Simulation summary

compound & space group & theory & result \\
\hline
Zr$_2$Mo$_2$C$_3$ & C2/m & r²SCAN & EFG V$_{zz}$ (Zr) 3.68 ×10²¹ V/m²; Zr quadrupolar asymmetry parameter η$_Q$ 0.46; magnitude of the Zr quadrupole coupling constant 15.7 MHz; highest nuclear quadrupole resonance frequency of zirconium 4.52 MHz; EFG V$_{zz}$ (Mo) -13.7 ×10²¹ V/m²; Mo quadrupolar asymmetry parameter η$_Q$ 0.10 \\
LiCu$_3$MnSe$_4$ & P$\bar{4}$3m & r²SCAN & EFG V$_{zz}$ (Se) -3.90 ×10²¹ V/m²; Se quadrupolar asymmetry parameter η$_Q$ 0.00 \\
RbLaMnWO$_6$ & P2$_1$ & r2SCAN+U & EFG V$_{zz}$ (Rb) 1.89 ×10²¹ V/m²; Rb quadrupolar asymmetry parameter η$_Q$ 0.78; magnitude of the Rb quadrupole coupling constant 6.11 MHz; highest nuclear quadrupole resonance frequency of rubidium 3.35 MHz; EFG V$_{zz}$ (La) -9.64 ×10²¹ V/m²; La quadrupolar asymmetry parameter η$_Q$ 0.35 \\
MgV$_5$O$_{12}$ & P1 & r2SCAN+U & EFG V$_{zz}$ (Mg) -0.87 ×10²¹ V/m²; Mg quadrupolar asymmetry parameter η$_Q$ 0.74; magnitude of the Mg quadrupole coupling constant 4.17 MHz; highest nuclear quadrupole resonance frequency of magnesium 1.15 MHz \\